First-principles data

Crystal	Space group	Case	Theory	Result
thortveitite-type Sc2Si2O7	-	scandium-site rhenium (Re(Sc)), 1 in every 8 substituted	HSE06	theoretical widest gap in the density of states around EF 2.680 eV; theoretical energy gap between occupied and unoccupied states 2.342 eV; M_tot per cell 2 Bohr magnetons
LaCu2BiO2Te2	P4mm	bismuth-site tin (Sn(Bi)), 1 in every 4 substituted	r2SCAN+rVV10	substitution energy -0.29 eV